DFT results

According to r2SCAN meta-GGA, an additional vanadium atom in the amorphous TaB₂ matrix (relaxed from the largest voids, mean over sites) (remark: a learned potential made the glass) has a Bader charge of V (at the easiest hop's saddle) of 0.90 e, a Bader volume of V (at the easiest hop's saddle) of 9.8 Å³, a magnetic moment of V (at the easiest hop's saddle) of 0 μB and a distance from V to its nearest atom (at the easiest hop's saddle) of 2.07 Å.
According to r2SCAN meta-GGA, an additional vanadium atom in the amorphous WSi₂ matrix (relaxed from the largest voids, mean over sites) (remark: a learned potential made the glass) has a Bader charge of V (at rest) of 0.89 e, a Bader volume of V (at rest) of 10.4 Å³, a magnetic moment of V (at rest) of 0.9 μB and a distance from V to its nearest atom (at rest) of 2.40 Å.
At the r2SCAN meta-GGA level, V migration by the vacancy mechanism in IrAl (Pm-3m) (on Al's site, paired with a vacancy of Al) shows a Bader charge of V (in the lowest state) of 1.23 e, a magnetic moment of V (in the lowest state) of 1.77 μB, a relaxation volume (in the lowest state) of -5.4 Å³, a shortest V-Ir distance (in the lowest state) of 2.59 Å and a shortest V-Al distance (in the lowest state) of 2.95 Å.
At the r2SCAN+rVV10 level, one V atom on a free-standing 1H-MoTe₂ sheet with an O impurity on one Te site of the upper surface (where it lands from above) shows a Bader charge of V of 0.98 e, a Hirshfeld moment of V of 3.01 μB, a net spin moment of 3 μB, a shortest V-O distance of 1.94 Å, a shortest V-Te distance of 2.68 Å and a shortest V-Mo distance of 2.75 Å.